Relaxed structures from a DFT study of the etch step (*N)2(*NH)Si(SH) + HF(g) + H2O(g) → (*N)2(*NH)SiF + H2O(g) + H2S(g) (HF replacing SH, with H2O as the proton's relay) on β-Si3N4(0001) with 6.0 NH2 and 6.0 NH per nm²

They can include metastable forms, forms that only their symmetry keeps from distorting, and reference structures, such as a clean host or a free molecule. Many lattices were held, and may come from another functional. Learned potentials proposed many of the starting structures, and made any amorphous part.

A slab (1 F, 47 H, 68 N, 1 O, 1 S and 45 Si atoms), relaxed in r2SCAN+rVV10 with the first 60 atoms held:
163
Lattice="13.1581 0 0 -6.5791 11.3953 0 0 0 25" pbc="T T F"
H 10.907 0.976 6
H 6.859 1.361 6
H 1.971 1.461 6
H 4.328 4.775 6
H 0.28 5.159 6
H 8.55 5.26 6
H -2.251 8.573 6
H 6.859 8.958 6
H 1.971 9.058 6
H 4.546 1.866 6.36
H -0.657 2.727 6.36
H 9.269 3.005 6.359
H -2.033 5.664 6.36
H 5.922 6.525 6.36
H 2.689 6.803 6.359
H 4.546 9.463 6.36
H -0.657 10.323 6.36
H -3.89 10.602 6.359
N 8.772 0 7.197
Si 10.487 0.212 7.197
Si 7.731 1.379 7.197
Si 1.52 2.207 7.197
N -0.203 2.392 7.197
N 4.609 2.426 7.197
N 8.752 2.779 7.197
N 2.193 3.798 7.197
Si 3.908 4.011 7.197
Si 1.152 5.177 7.197
Si 8.099 6.006 7.197
N -1.97 6.225 7.197
N 6.376 6.191 7.197
N 2.173 6.577 7.197
N -4.386 7.597 7.197
Si -2.672 7.809 7.197
Si 7.731 8.975 7.197
Si 1.52 9.804 7.197
N -0.203 9.989 7.197
N 4.609 10.023 7.197
N -4.406 10.375 7.197
N 4.386 0 8.649
N 10.985 1.02 8.649
N 1.97 1.372 8.649
N 6.783 1.406 8.649
Si 5.059 1.591 8.649
Si -1.152 2.42 8.649
Si 9.251 3.586 8.649
N -2.193 3.799 8.649
N 4.406 4.818 8.649
N 0.203 5.205 8.649
N 8.549 5.171 8.649
Si -1.52 5.389 8.649
Si 5.427 6.218 8.649
Si 2.672 7.384 8.649
N 4.386 7.597 8.649
N -2.173 8.617 8.649
N 1.97 8.969 8.649
N 6.782 9.003 8.649
Si 5.059 9.188 8.649
Si -1.152 10.017 8.649
Si -3.908 11.183 8.649
Si 10.492 0.2 10.101
Si 7.74 1.388 10.1
Si 1.507 2.208 10.102
N -0.218 2.384 10.095
N 4.618 2.413 10.096
N 8.762 2.789 10.092
N 2.192 3.796 10.125
Si 3.913 4.001 10.105
Si 1.159 5.188 10.101
Si 8.088 6.007 10.101
N -1.961 6.211 10.094
N 6.361 6.196 10.098
N 2.179 6.59 10.093
N -4.385 7.601 10.126
Si -2.661 7.796 10.104
Si 7.74 8.986 10.09
Si 1.506 9.805 10.101
N -0.219 9.987 10.095
N 4.616 10.009 10.094
N -4.402 10.393 10.096
N 2.195 11.393 10.127
N 8.549 5.179 11.544
N 6.786 9.017 11.547
N 4.391 0.002 11.649
N 10.997 0.991 11.559
N 1.954 1.374 11.567
N 6.801 1.408 11.553
Si 5.084 1.59 11.556
Si -1.167 2.404 11.553
Si 9.247 3.603 11.552
N -2.191 3.794 11.642
N 4.402 4.806 11.556
N 0.215 5.216 11.551
Si -1.503 5.383 11.557
Si 5.418 6.202 11.563
Si 2.66 7.398 11.555
N 4.381 7.593 11.647
N -2.168 8.598 11.558
N 1.955 8.976 11.555
Si 5.06 9.177 11.551
Si -1.161 10.001 11.559
Si -3.902 11.201 11.554
N -0.161 2.413 12.934
N 4.586 2.47 12.931
N 8.75 2.724 12.927
N -1.996 6.248 12.943
N 6.435 6.197 12.925
N 2.159 6.535 12.939
Si 7.774 8.93 12.946
N -0.163 10.002 12.946
N -4.386 10.307 12.932
Si 10.476 0.227 13.026
Si 7.728 1.362 13.019
Si 1.529 2.242 13.007
Si 3.911 4.037 13.033
Si 1.137 5.169 13.019
Si 8.124 5.98 13.026
Si -2.666 7.813 13.028
Si 1.53 9.801 13.022
N 4.565 10.032 12.957
N 2.199 3.812 13.145
N 8.779 7.579 13.148
N 2.195 11.388 13.177
H 9.482 2.723 13.637
H -0.508 3.074 13.632
H -2.421 5.619 13.629
H 2.918 6.482 13.621
H 4.047 9.405 13.583
H -3.602 10.212 13.587
H -0.514 10.664 13.64
H 4.31 1.849 13.688
H 6.023 6.531 13.797
H 5.99 9.74 14.235
N 10.925 1.115 14.431
N 6.737 1.294 14.433
N 0.154 5.06 14.426
N 8.722 5.187 14.425
N -2.308 8.716 14.448
N 2.119 8.978 14.418
N 6.775 9.103 14.446
N 4.272 4.906 14.462
H 1.696 0.162 14.615
H 11.9 1.329 14.592
H 6.14 2.085 14.631
H 8.364 4.265 14.631
H -0.516 5.789 14.625
H 1.82 8.025 14.573
H -1.344 8.916 14.673
H 5.172 5.224 14.792
S 2.064 1.415 14.928
H 6.391 8.154 14.918
H 3.645 4.746 15.238
H 7.365 9.499 15.178
H 10.461 0.836 15.285
H 7.226 0.999 15.268
H 0.61 4.718 15.261
H 8.72 5.781 15.25
H -2.84 8.411 15.259
H 2.11 9.516 15.274
F 6.132 7.016 15.593
H 7.559 7.28 16.264
O 8.484 7.563 16.506
H 8.525 7.492 17.463

A slab (1 F, 47 H, 68 N, 1 O, 1 S and 45 Si atoms), relaxed in r2SCAN+rVV10 with the first 60 atoms held:
163
Lattice="13.1581 0 0 -6.5791 11.3953 0 0 0 25" pbc="T T F"
H 10.907 0.976 6
H 6.859 1.361 6
H 1.971 1.461 6
H 4.328 4.775 6
H 0.28 5.159 6
H 8.55 5.26 6
H -2.251 8.573 6
H 6.859 8.958 6
H 1.971 9.058 6
H 4.546 1.866 6.36
H -0.657 2.727 6.36
H 9.269 3.005 6.359
H -2.033 5.664 6.36
H 5.922 6.525 6.36
H 2.689 6.803 6.359
H 4.546 9.463 6.36
H -0.657 10.323 6.36
H -3.89 10.602 6.359
N 8.772 0 7.197
Si 10.487 0.212 7.197
Si 7.731 1.379 7.197
Si 1.52 2.207 7.197
N -0.203 2.392 7.197
N 4.609 2.426 7.197
N 8.752 2.779 7.197
N 2.193 3.798 7.197
Si 3.908 4.011 7.197
Si 1.152 5.177 7.197
Si 8.099 6.006 7.197
N -1.97 6.225 7.197
N 6.376 6.191 7.197
N 2.173 6.577 7.197
N -4.386 7.597 7.197
Si -2.672 7.809 7.197
Si 7.731 8.975 7.197
Si 1.52 9.804 7.197
N -0.203 9.989 7.197
N 4.609 10.023 7.197
N -4.406 10.375 7.197
N 4.386 0 8.649
N 10.985 1.02 8.649
N 1.97 1.372 8.649
N 6.783 1.406 8.649
Si 5.059 1.591 8.649
Si -1.152 2.42 8.649
Si 9.251 3.586 8.649
N -2.193 3.799 8.649
N 4.406 4.818 8.649
N 0.203 5.205 8.649
N 8.549 5.171 8.649
Si -1.52 5.389 8.649
Si 5.427 6.218 8.649
Si 2.672 7.384 8.649
N 4.386 7.597 8.649
N -2.173 8.617 8.649
N 1.97 8.969 8.649
N 6.782 9.003 8.649
Si 5.059 9.188 8.649
Si -1.152 10.017 8.649
Si -3.908 11.183 8.649
Si 10.492 0.2 10.102
Si 7.742 1.387 10.101
Si 1.506 2.21 10.1
N -0.218 2.385 10.095
N 4.62 2.414 10.096
N 8.76 2.792 10.094
N 2.193 3.797 10.125
Si 3.915 4 10.106
Si 1.159 5.189 10.101
Si 8.085 6.004 10.105
N -1.964 6.209 10.095
N 6.36 6.196 10.099
N 2.178 6.591 10.092
N -4.386 7.598 10.135
Si -2.662 7.795 10.103
Si 7.741 8.986 10.09
Si 1.507 9.804 10.105
N -0.219 9.986 10.091
N 4.62 10.01 10.094
N -4.4 10.391 10.094
N 2.196 11.394 10.123
N 0.213 5.215 11.55
Si 5.061 9.174 11.548
Si -3.895 11.205 11.546
N 4.395 0.003 11.638
N 10.999 0.988 11.56
N 1.952 1.372 11.563
N 6.806 1.41 11.555
Si 5.091 1.59 11.554
Si -1.168 2.401 11.552
Si 9.244 3.599 11.558
N 10.964 3.791 11.642
N 4.406 4.803 11.558
N 8.536 5.178 11.559
Si -1.504 5.378 11.555
Si 5.41 6.206 11.56
Si 2.653 7.404 11.556
N 4.376 7.595 11.641
N -2.168 8.596 11.559
N 1.948 8.978 11.559
N 6.791 9.019 11.55
Si -1.158 10.003 11.553
N -0.162 2.411 12.933
N 4.588 2.467 12.927
N 8.757 2.718 12.937
N -2.012 6.239 12.939
N 6.421 6.232 12.931
N 2.162 6.524 12.932
Si 7.781 8.943 12.949
N -0.163 10.009 12.933
N -4.369 10.308 12.924
Si 10.479 0.222 13.029
Si 7.733 1.351 13.024
Si 1.528 2.236 13.004
Si 3.909 4.029 13.033
Si 1.139 5.162 13.015
Si 8.105 5.991 13.031
Si -2.662 7.811 13.025
Si 1.528 9.797 13.047
N 4.571 10.028 12.955
N 2.197 3.804 13.14
N -4.379 7.585 13.188
N 2.202 11.383 13.169
H 9.503 2.686 13.633
H -0.508 3.07 13.633
H -2.415 5.61 13.635
H 2.916 6.482 13.619
H 4.095 9.39 13.597
H -3.594 10.239 13.588
H -0.515 10.66 13.636
H 4.346 1.848 13.696
H 5.979 6.606 13.774
H 6.026 9.821 14.233
N 10.932 1.104 14.437
N 6.742 1.283 14.434
N 0.153 5.058 14.422
N 8.654 5.172 14.443
N -2.24 8.715 14.433
N 6.79 9.157 14.443
N 4.264 4.872 14.471
N 1.976 8.986 14.471
H 1.632 0.173 14.633
H 11.913 1.319 14.56
H 8.343 4.215 14.551
H -0.494 5.806 14.626
H 1.808 7.997 14.569
H -1.259 8.922 14.576
H 6.169 2.082 14.667
H 5.13 5.282 14.781
S 2.063 1.409 14.925
H 6.291 8.245 14.899
H 3.615 4.763 15.235
H 2.601 9.347 15.181
H 7.367 9.552 15.183
H 10.551 0.704 15.288
H 7.208 0.917 15.254
H 0.61 4.714 15.256
H 8.482 5.696 15.293
H -2.663 8.368 15.285
F 5.637 7.254 15.476
H 4.72 8.459 16.12
O 4.303 9.327 16.356
H 4.21 9.309 17.312

A slab (44 H, 68 N, 1 S and 45 Si atoms), relaxed in r2SCAN+rVV10 with the first 60 atoms held:
158
Lattice="13.1581 0 0 -6.5791 11.3953 0 0 0 25" pbc="T T F"
H 10.907 0.976 6
H 6.859 1.361 6
H 1.971 1.461 6
H 4.328 4.775 6
H 0.28 5.159 6
H 8.55 5.26 6
H -2.251 8.573 6
H 6.859 8.958 6
H 1.971 9.058 6
H 4.546 1.866 6.36
H -0.657 2.727 6.36
H 9.269 3.005 6.359
H -2.033 5.664 6.36
H 5.922 6.525 6.36
H 2.689 6.803 6.359
H 4.546 9.463 6.36
H -0.657 10.323 6.36
H -3.89 10.602 6.359
N 8.772 0 7.197
Si 10.487 0.212 7.197
Si 7.731 1.379 7.197
Si 1.52 2.207 7.197
N -0.203 2.392 7.197
N 4.609 2.426 7.197
N 8.752 2.779 7.197
N 2.193 3.798 7.197
Si 3.908 4.011 7.197
Si 1.152 5.177 7.197
Si 8.099 6.006 7.197
N -1.97 6.225 7.197
N 6.376 6.191 7.197
N 2.173 6.577 7.197
N -4.386 7.597 7.197
Si -2.672 7.809 7.197
Si 7.731 8.975 7.197
Si 1.52 9.804 7.197
N -0.203 9.989 7.197
N 4.609 10.023 7.197
N -4.406 10.375 7.197
N 4.386 0 8.649
N 10.985 1.02 8.649
N 1.97 1.372 8.649
N 6.783 1.406 8.649
Si 5.059 1.591 8.649
Si -1.152 2.42 8.649
Si 9.251 3.586 8.649
N -2.193 3.799 8.649
N 4.406 4.818 8.649
N 0.203 5.205 8.649
N 8.549 5.171 8.649
Si -1.52 5.389 8.649
Si 5.427 6.218 8.649
Si 2.672 7.384 8.649
N 4.386 7.597 8.649
N -2.173 8.617 8.649
N 1.97 8.969 8.649
N 6.782 9.003 8.649
Si 5.059 9.188 8.649
Si -1.152 10.017 8.649
Si -3.908 11.183 8.649
Si 10.492 0.198 10.101
Si 7.739 1.389 10.101
Si 1.507 2.208 10.102
N -0.218 2.388 10.094
N 4.616 2.413 10.095
N 8.759 2.792 10.093
N 2.193 3.798 10.13
Si 3.913 4 10.101
Si 1.159 5.19 10.101
Si 8.085 6.008 10.102
N -1.962 6.212 10.094
N 6.361 6.191 10.094
N 2.181 6.591 10.094
N -4.386 7.598 10.13
Si -2.664 7.797 10.102
Si 7.738 8.988 10.102
Si 1.505 9.804 10.102
N -0.219 9.988 10.094
N 4.618 10.01 10.094
N -4.401 10.393 10.095
N 2.193 11.394 10.128
Si -1.172 2.407 11.549
N 4.387 0 11.647
N 10.987 1.001 11.554
N 1.953 1.376 11.566
N 6.797 1.416 11.555
Si 5.079 1.586 11.553
Si 9.244 3.603 11.554
N 10.963 3.799 11.642
N 4.411 4.803 11.552
N 0.215 5.219 11.553
N 8.53 5.175 11.555
Si -1.504 5.386 11.555
Si 5.417 6.208 11.555
Si 2.666 7.401 11.556
N 4.385 7.597 11.647
N -2.167 8.599 11.556
N 1.952 8.974 11.555
N 6.794 9.014 11.555
Si 5.075 9.184 11.556
Si -1.162 10.003 11.556
Si -3.91 11.195 11.557
N -0.168 2.417 12.931
N 4.571 2.46 12.931
N 8.753 2.726 12.935
N 6.421 6.216 12.938
N -2.013 6.251 12.937
N 2.168 6.529 12.938
N -0.157 10.015 12.937
N 4.563 10.05 12.937
N -4.401 10.312 12.93
Si 10.478 0.227 13.021
Si 7.726 1.363 13.018
Si 1.518 2.233 13.008
Si 3.901 4.03 13.016
Si 1.138 5.168 13.02
Si 8.116 6.005 13.02
Si -2.681 7.822 13.02
Si 7.724 8.954 13.016
Si 1.538 9.806 13.019
N 8.773 0 13.182
N 2.196 3.806 13.157
N 8.773 7.593 13.181
H 9.511 2.683 13.618
H -0.517 3.071 13.633
H -2.423 5.618 13.624
H 2.92 6.486 13.627
H 6.081 6.894 13.622
H 4.145 9.416 13.62
H -3.653 10.278 13.624
H -0.503 10.687 13.623
H 4.265 1.83 13.668
N 10.918 1.129 14.427
N 6.73 1.3 14.43
N 4.328 4.921 14.429
N 0.149 5.071 14.425
N 8.677 5.172 14.425
N -2.242 8.723 14.425
N 6.724 8.892 14.423
N 2.1 8.978 14.428
H 11.898 1.314 14.592
H 6.105 2.075 14.606
H 8.365 4.22 14.56
H 5.306 5.132 14.575
H -0.513 5.81 14.612
H 1.786 8.028 14.575
H -1.262 8.925 14.567
H 6.049 9.633 14.555
H 1.538 0.176 14.708
S 2.03 1.406 14.937
H 10.457 0.827 15.276
H 7.22 1.031 15.274
H 3.883 4.601 15.28
H 0.606 4.739 15.263
H 8.617 5.707 15.282
H -2.686 8.416 15.281
H 7.211 8.674 15.282
H 2.056 9.519 15.281

A slab (1 F, 47 H, 68 N, 1 O, 1 S and 45 Si atoms), relaxed in r2SCAN+rVV10 with the first 60 atoms held:
163
Lattice="13.1581 0 0 -6.5791 11.3953 0 0 0 25" pbc="T T F"
H 10.907 0.976 6
H 6.859 1.361 6
H 1.971 1.461 6
H 4.328 4.775 6
H 0.28 5.159 6
H 8.55 5.26 6
H -2.251 8.573 6
H 6.859 8.958 6
H 1.971 9.058 6
H 4.546 1.866 6.36
H -0.657 2.727 6.36
H 9.269 3.005 6.359
H -2.033 5.664 6.36
H 5.922 6.525 6.36
H 2.689 6.803 6.359
H 4.546 9.463 6.36
H -0.657 10.323 6.36
H -3.89 10.602 6.359
N 8.772 0 7.197
Si 10.487 0.212 7.197
Si 7.731 1.379 7.197
Si 1.52 2.207 7.197
N -0.203 2.392 7.197
N 4.609 2.426 7.197
N 8.752 2.779 7.197
N 2.193 3.798 7.197
Si 3.908 4.011 7.197
Si 1.152 5.177 7.197
Si 8.099 6.006 7.197
N -1.97 6.225 7.197
N 6.376 6.191 7.197
N 2.173 6.577 7.197
N -4.386 7.597 7.197
Si -2.672 7.809 7.197
Si 7.731 8.975 7.197
Si 1.52 9.804 7.197
N -0.203 9.989 7.197
N 4.609 10.023 7.197
N -4.406 10.375 7.197
N 4.386 0 8.649
N 10.985 1.02 8.649
N 1.97 1.372 8.649
N 6.783 1.406 8.649
Si 5.059 1.591 8.649
Si -1.152 2.42 8.649
Si 9.251 3.586 8.649
N -2.193 3.799 8.649
N 4.406 4.818 8.649
N 0.203 5.205 8.649
N 8.549 5.171 8.649
Si -1.52 5.389 8.649
Si 5.427 6.218 8.649
Si 2.672 7.384 8.649
N 4.386 7.597 8.649
N -2.173 8.617 8.649
N 1.97 8.969 8.649
N 6.782 9.003 8.649
Si 5.059 9.188 8.649
Si -1.152 10.017 8.649
Si -3.908 11.183 8.649
N 8.774 0.001 10.118
Si 10.491 0.202 10.1
Si 7.74 1.389 10.1
Si 1.507 2.211 10.1
N -0.219 2.386 10.096
N 4.616 2.411 10.096
N 8.758 2.794 10.095
N 2.191 3.797 10.12
Si 3.912 4.001 10.105
Si 1.159 5.189 10.102
Si 8.085 6.003 10.104
N -1.959 6.209 10.098
N 6.364 6.192 10.093
N 2.174 6.592 10.093
N -4.381 7.596 10.135
Si -2.659 7.795 10.105
Si 7.742 8.983 10.089
Si 1.508 9.806 10.105
N -0.22 9.986 10.095
N 4.621 10.015 10.09
N -4.399 10.39 10.097
Si 5.406 6.206 11.547
Si 2.664 7.41 11.548
N 6.793 9.007 11.542
Si 5.064 9.175 11.539
N 10.995 0.989 11.56
N 1.955 1.378 11.566
N 6.802 1.408 11.553
Si 5.085 1.591 11.556
Si -1.167 2.397 11.555
Si 9.241 3.601 11.56
N 10.964 3.789 11.644
N 4.406 4.801 11.552
N 0.221 5.221 11.559
N 8.528 5.178 11.564
Si -1.498 5.373 11.557
N 4.38 7.597 11.601
N -2.166 8.596 11.57
N 1.95 8.983 11.56
Si -1.159 10.008 11.557
Si -3.906 11.204 11.551
N 4.387 0.001 11.65
N -0.16 2.414 12.938
N 4.593 2.464 12.933
N 8.748 2.725 12.942
N -2.029 6.223 12.942
N 6.414 6.256 12.921
N 2.183 6.533 12.93
N -0.17 10.022 12.949
N 4.575 10.031 12.934
N -4.405 10.307 12.924
Si 10.481 0.207 13.024
Si 7.733 1.351 13.02
Si 1.532 2.25 13.005
Si 3.919 4.03 13.043
Si 1.158 5.176 13.024
Si 8.089 5.996 13.032
Si -2.675 7.798 13.021
Si 7.75 8.933 12.959
Si 1.528 9.799 13.048
N 2.207 3.817 13.129
N 2.203 11.384 13.149
N 8.771 7.585 13.194
H 9.504 2.678 13.627
H -0.502 3.077 13.635
H -2.459 5.584 13.613
H -0.476 10.748 13.602
H 4.334 1.846 13.697
H 5.897 6.629 13.722
H 2.783 6.754 13.72
H 4.35 9.361 13.674
H -3.712 10.354 13.666
N 10.92 1.092 14.435
N 6.747 1.25 14.432
N 0.178 5.076 14.433
N 8.639 5.178 14.445
H -1.225 9.009 14.381
H 6.289 10.021 14.403
N 4.464 4.685 14.527
N -2.159 8.612 14.483
N 1.832 9.002 14.535
N 6.753 9.111 14.459
H 11.887 1.334 14.599
H 8.357 4.216 14.577
H 5.473 4.665 14.619
H -0.509 5.793 14.612
H 1.335 8.124 14.63
H 6.145 2.017 14.693
H 5.88 8.412 14.652
H 1.495 0.229 14.753
H 4.165 5.601 14.847
F 4.708 7.752 14.782
S 2.059 1.431 14.937
H 2.781 8.844 14.865
H 7.202 0.842 15.238
H -2.122 7.932 15.241
H 10.454 0.806 15.286
H 0.649 4.77 15.274
H 8.558 5.71 15.302
H 7.409 9.139 15.256
H -3.397 9.371 15.591
O -4.162 9.523 16.201
H -3.967 10.343 16.665

A slab (1 F, 47 H, 68 N, 1 O, 1 S and 45 Si atoms), relaxed in r2SCAN+rVV10 with the first 60 atoms held:
163
Lattice="13.1581 0 0 -6.5791 11.3953 0 0 0 25" pbc="T T F"
H 10.907 0.976 6
H 6.859 1.361 6
H 1.971 1.461 6
H 4.328 4.775 6
H 0.28 5.159 6
H 8.55 5.26 6
H -2.251 8.573 6
H 6.859 8.958 6
H 1.971 9.058 6
H 4.546 1.866 6.36
H -0.657 2.727 6.36
H 9.269 3.005 6.359
H -2.033 5.664 6.36
H 5.922 6.525 6.36
H 2.689 6.803 6.359
H 4.546 9.463 6.36
H -0.657 10.323 6.36
H -3.89 10.602 6.359
N 8.772 0 7.197
Si 10.487 0.212 7.197
Si 7.731 1.379 7.197
Si 1.52 2.207 7.197
N -0.203 2.392 7.197
N 4.609 2.426 7.197
N 8.752 2.779 7.197
N 2.193 3.798 7.197
Si 3.908 4.011 7.197
Si 1.152 5.177 7.197
Si 8.099 6.006 7.197
N -1.97 6.225 7.197
N 6.376 6.191 7.197
N 2.173 6.577 7.197
N -4.386 7.597 7.197
Si -2.672 7.809 7.197
Si 7.731 8.975 7.197
Si 1.52 9.804 7.197
N -0.203 9.989 7.197
N 4.609 10.023 7.197
N -4.406 10.375 7.197
N 4.386 0 8.649
N 10.985 1.02 8.649
N 1.97 1.372 8.649
N 6.783 1.406 8.649
Si 5.059 1.591 8.649
Si -1.152 2.42 8.649
Si 9.251 3.586 8.649
N -2.193 3.799 8.649
N 4.406 4.818 8.649
N 0.203 5.205 8.649
N 8.549 5.171 8.649
Si -1.52 5.389 8.649
Si 5.427 6.218 8.649
Si 2.672 7.384 8.649
N 4.386 7.597 8.649
N -2.173 8.617 8.649
N 1.97 8.969 8.649
N 6.782 9.003 8.649
Si 5.059 9.188 8.649
Si -1.152 10.017 8.649
Si -3.908 11.183 8.649
Si 10.488 0.198 10.096
Si 7.738 1.386 10.103
Si 1.509 2.209 10.102
N -0.217 2.389 10.094
N 4.619 2.412 10.097
N 8.759 2.792 10.096
N 2.194 3.798 10.128
Si 3.915 3.997 10.101
Si 1.161 5.19 10.1
Si 8.086 6.009 10.099
N -1.962 6.214 10.093
N 6.36 6.186 10.094
N 2.177 6.593 10.096
N -4.385 7.598 10.128
Si -2.665 7.801 10.102
Si 7.739 8.987 10.103
Si 1.504 9.802 10.107
N -0.22 9.989 10.093
N 4.62 10.011 10.093
N -4.402 10.394 10.096
N 2.192 11.393 10.122
Si -1.173 2.406 11.544
Si -1.504 5.387 11.549
Si 5.078 9.175 11.547
N 4.387 0.002 11.649
N 10.979 1.005 11.55
N 1.955 1.379 11.566
N 6.803 1.419 11.56
Si 5.084 1.586 11.558
Si 9.245 3.603 11.552
N -2.195 3.801 11.643
N 4.408 4.799 11.554
N 0.214 5.21 11.553
N 8.536 5.18 11.557
Si 5.409 6.205 11.55
Si 2.659 7.41 11.559
N 4.381 7.593 11.64
N -2.174 8.604 11.554
N 1.95 8.98 11.561
N 6.797 9.005 11.555
Si -1.16 10.006 11.557
Si -3.91 11.196 11.559
N -0.167 2.409 12.925
N 4.575 2.463 12.936
N 8.747 2.734 12.937
N 6.413 6.22 12.932
N -2.004 6.266 12.926
N 2.166 6.525 12.936
N -0.153 10.009 12.93
N 4.581 10.045 12.922
N -4.413 10.32 12.932
Si 10.476 0.203 13.004
Si 7.729 1.36 13.031
Si 1.521 2.227 13.012
Si 3.9 4.029 13.02
Si 1.142 5.165 13.011
Si 8.106 6.021 13.005
Si -2.681 7.836 13.023
Si 7.713 8.962 13.03
Si 1.54 9.802 13.051
N 8.782 0.006 13.167
N 2.192 3.802 13.161
N -4.385 7.598 13.182
H 2.919 6.482 13.625
H 6.08 6.912 13.608
H -3.678 10.305 13.64
H -0.518 10.635 13.647
H 4.291 1.833 13.682
H 9.407 2.867 13.699
H -0.565 2.968 13.674
H -2.316 5.64 13.66
H 4.276 9.428 13.671
H 12.1 0.986 14.446
N 6.756 1.294 14.447
N 4.316 4.928 14.43
N -2.237 8.718 14.432
N 6.741 8.861 14.446
N 11.093 0.848 14.513
N 0.159 5.136 14.457
N 8.567 5.172 14.469
N 1.987 9.021 14.491
H 8.053 4.303 14.593
H 5.286 5.17 14.573
H -0.313 6.017 14.636
H 1.851 8.033 14.624
H -1.26 8.914 14.603
H 6.127 2.051 14.671
H 6.034 9.535 14.707
H 1.509 0.187 14.751
S 2.021 1.415 14.943
H 10.732 1.728 14.884
H -1.466 4.17 15.03
H 10.135 4.333 15.028
H 2.617 9.441 15.165
H 7.203 0.913 15.27
O 10.859 3.71 15.264
H 3.878 4.612 15.286
H 0.722 4.89 15.267
H 8.396 5.765 15.277
H -2.722 8.466 15.282
H 7.22 8.523 15.27
H 4.353 11.127 15.438
F 4.287 10.242 15.968

A slab (44 H, 68 N, 1 S and 45 Si atoms), relaxed in r2SCAN+rVV10 with the first 60 atoms held:
158
Lattice="13.1581 0 0 -6.5791 11.3953 0 0 0 25" pbc="T T F"
H 10.907 0.976 6
H 6.859 1.361 6
H 1.971 1.461 6
H 4.328 4.775 6
H 0.28 5.159 6
H 8.55 5.26 6
H -2.251 8.573 6
H 6.859 8.958 6
H 1.971 9.058 6
H 4.546 1.866 6.36
H -0.657 2.727 6.36
H 9.269 3.005 6.359
H -2.033 5.664 6.36
H 5.922 6.525 6.36
H 2.689 6.803 6.359
H 4.546 9.463 6.36
H -0.657 10.323 6.36
H -3.89 10.602 6.359
N 8.772 0 7.197
Si 10.487 0.212 7.197
Si 7.731 1.379 7.197
Si 1.52 2.207 7.197
N -0.203 2.392 7.197
N 4.609 2.426 7.197
N 8.752 2.779 7.197
N 2.193 3.798 7.197
Si 3.908 4.011 7.197
Si 1.152 5.177 7.197
Si 8.099 6.006 7.197
N -1.97 6.225 7.197
N 6.376 6.191 7.197
N 2.173 6.577 7.197
N -4.386 7.597 7.197
Si -2.672 7.809 7.197
Si 7.731 8.975 7.197
Si 1.52 9.804 7.197
N -0.203 9.989 7.197
N 4.609 10.023 7.197
N -4.406 10.375 7.197
N 4.386 0 8.649
N 10.985 1.02 8.649
N 1.97 1.372 8.649
N 6.783 1.406 8.649
Si 5.059 1.591 8.649
Si -1.152 2.42 8.649
Si 9.251 3.586 8.649
N -2.193 3.799 8.649
N 4.406 4.818 8.649
N 0.203 5.205 8.649
N 8.549 5.171 8.649
Si -1.52 5.389 8.649
Si 5.427 6.218 8.649
Si 2.672 7.384 8.649
N 4.386 7.597 8.649
N -2.173 8.617 8.649
N 1.97 8.969 8.649
N 6.782 9.003 8.649
Si 5.059 9.188 8.649
Si -1.152 10.017 8.649
Si -3.908 11.183 8.649
Si 10.492 0.198 10.101
Si 7.739 1.389 10.101
Si 1.507 2.208 10.102
N -0.218 2.388 10.094
N 4.616 2.413 10.095
N 8.759 2.792 10.093
N 2.192 3.798 10.129
Si 3.913 4 10.101
Si 1.159 5.19 10.102
Si 8.085 6.008 10.102
N -1.963 6.211 10.093
N 6.361 6.191 10.094
N 2.181 6.591 10.094
N -4.385 7.598 10.13
Si -2.664 7.797 10.102
Si 7.738 8.987 10.102
Si 1.505 9.804 10.102
N -0.219 9.988 10.094
N 4.618 10.009 10.094
N -4.401 10.393 10.094
N 2.193 11.394 10.128
Si -1.172 2.407 11.549
N 4.387 0 11.648
N 10.987 1.001 11.554
N 1.953 1.376 11.567
N 6.797 1.416 11.554
Si 5.079 1.586 11.553
Si 9.244 3.603 11.554
N 10.963 3.799 11.642
N 4.411 4.803 11.552
N 0.215 5.219 11.553
N 8.531 5.175 11.555
Si -1.505 5.386 11.555
Si 5.417 6.208 11.555
Si 2.667 7.401 11.556
N 4.386 7.597 11.648
N -2.168 8.599 11.556
N 1.953 8.974 11.555
N 6.794 9.014 11.555
Si 5.075 9.184 11.556
Si -1.163 10.003 11.556
Si -3.91 11.195 11.557
N -0.169 2.417 12.932
N 4.571 2.46 12.931
N 8.753 2.726 12.935
N 6.421 6.215 12.938
N -2.013 6.251 12.937
N 2.167 6.529 12.939
N -0.156 10.015 12.937
N 4.565 10.05 12.937
N -4.401 10.312 12.93
Si 10.479 0.227 13.022
Si 7.726 1.364 13.018
Si 1.518 2.234 13.008
Si 3.901 4.03 13.016
Si 1.138 5.168 13.02
Si 8.116 6.004 13.02
Si -2.681 7.821 13.02
Si 7.724 8.954 13.017
Si 1.538 9.806 13.019
N 8.773 0 13.181
N 2.196 3.806 13.157
N 8.772 7.593 13.182
H 9.511 2.684 13.619
H -0.516 3.074 13.632
H -2.424 5.617 13.624
H 2.921 6.484 13.627
H 6.08 6.89 13.623
H 4.149 9.416 13.621
H -3.652 10.277 13.623
H -0.503 10.686 13.623
H 4.264 1.83 13.669
N 10.916 1.126 14.43
N 6.731 1.299 14.43
N 4.327 4.922 14.43
N 0.148 5.071 14.425
N 8.677 5.173 14.426
N -2.242 8.724 14.425
N 6.724 8.894 14.423
N 2.1 8.978 14.428
H 11.895 1.316 14.598
H 6.108 2.075 14.608
H 8.369 4.221 14.566
H 5.305 5.129 14.578
H -0.512 5.812 14.61
H 1.783 8.03 14.575
H -1.262 8.925 14.569
H 6.051 9.637 14.555
H 1.544 0.175 14.705
S 2.029 1.407 14.937
H 10.456 0.821 15.278
H 7.223 1.029 15.272
H 3.879 4.601 15.279
H 0.609 4.746 15.264
H 8.625 5.71 15.282
H -2.691 8.426 15.28
H 7.209 8.673 15.283
H 2.052 9.522 15.28
